S (space group #221), +1% uniaxial strain along [111]; PET-OMat-S (machine-learned potential); E_strain: 0.280 meV per atom; uniaxial tensile stress (negative in compression): 0.530 GPa
Hf3N5TiZr (space group #44); PET-OMAD-S (machine-learned potential); Voigt–Reuss–Hill shear modulus: 144.5 GPa; Young's modulus (Voigt–Reuss–Hill average): 362.4 GPa; Poisson's ratio νH in the Hill approximation: 0.254; longitudinal acoustic velocity (polycrystalline average): 6.267 km s⁻¹; transverse wave speed cT in a polycrystalline solid: 3.599 km s⁻¹; Debye temperature from elastic wave velocities: 533.8 K
Al2LuO6Y (space group #146); LAK; calculated direct band gap: 5.120 eV
ordered Hg0.5Cd0.5Se (space group #156), at 3 GPa; rev-vdW-DF2; atomic volume: 28.5 A^3/atom
Hf2TiRuN4 (space group Pmmm); DFT-PBE; Debye temperature from elastic wave velocities: 464.6 K
ordered In0.25Al0.75N (space group #156), at 2 GPa; GW (G0W0@PBE); calculated VBM–CBM gap: 2.62 eV
ordered Mo5Ge1.5Si1.5 (space group #42), -0.8% uniaxial strain along [100]; DFT-PBE; calculated VBM–CBM gap: 0.00 eV
HfO6SnSr2 (space group #225); revPBE; atomic volume: 14.4 A^3/atom